| formula | symmetry | theory | result |
|---|---|---|---|
| Fe3Ba4O10 | Cmce | r²SCAN+U | electron density of states mass 10 m_e; effective density of conduction states at 300 K 7.9e+20 per cm³; distance to the next conduction band of its spin 0.00 eV; distance to the conduction bottom of the other spin 0.62 eV; hole mass 7.7 m_e; hole density of states mass 8.6 m_e |
| Hf4GeC2 | Cmcm | r²SCAN | mean Bader charge (Hf) 1.58 e; mean Bader charge (Ge) -1.81 e; mean Bader charge (C) -2.24 e |
| V3OF5 | C2/m | r²SCAN+U | largest spin moment within a sphere 2.23 μB |
| Al2ZnCuPt4 | R-3m | r²SCAN | volume 14.0 Å³ per atom |
| Al2MgY3 | P-3m1 | r²SCAN | formation energy -0.36 eV per atom |
| Pt6Rh2Ta | P42/mnm | r²SCAN | mean interband ε2 from 800 to 2500 nm 59 |
| ZrMgSc4 | C2/m | r²SCAN | states at the Fermi level 1.04 per eV per atom |
| MgFe2O9P2 | Pnma | r²SCAN+U | electron mass (along b) 1.3 m_e |
| Sr2RhGa2 | C2/m | r²SCAN | resistivity times mean free path along worst axis 66.2 ×10⁻¹⁶ Ω m² |
| Ga2Au4Sc3 | C2/m | r²SCAN | unscreened plasma energy of free electrons 4.49 eV; least unscreened plasma energy over polarisations 3.57 eV; lowest plasmon 12.18 eV; plasmonic quality −ε1/ε2 at 633 nm 0.04; sunlight absorbed by an opaque piece 42 %; daylight through a 10 nm film 32 % |
| Nb3TiO2Cl7 | C2/c | HSE06 | sizes of the largest moments within atomic spheres (Ti) 0.71 μB |
| In2PtMg3La3 | P-62m | r²SCAN | states at the Fermi level per eV per atom of its element (La 5d) 1.56; states at the Fermi level per eV per atom of its element (La 4f) 0.089; states at the Fermi level per eV per atom of its element (Pt 5d) 0.14; states at the Fermi level per eV per atom of its element (In 5s) 0.020; states at the Fermi level per eV per atom of its element (In 5p) 1.01 |
| Mo8V2Ta | C2/m | r²SCAN | colour CIELAB (L*) 81; colour CIELAB (a*) 0.00; colour CIELAB (b*) 1; colour CIELAB (C*) 1 |
| Al3NiY3Ge2 | P-62m | r²SCAN | formation energy -0.81 eV per atom |
| CaFe2In9 | P6/mmm | r²SCAN | nearest neighbours (Fe–In) 2.58 Å; nearest neighbours (Ca–In) 3.74 Å |
| AcIn2RbBr6 | R3 | r²SCAN+rVV10 | mean electron effective mass 1.20 electron masses |